DFT results

Mn$_3$SnN in R-3m, at 4 gigapascals | GGA-PBE | lattice parameter a: 5.494 Å | cell length c: 6.988 Å | mass density: 8.113 g cm⁻³ | average nearest-neighbour interatomic distance: 2.124 Å | shortest N–X distance (X in the first shell): 1.968 Å | longest N bond length in the first coordination shell: 1.968 Å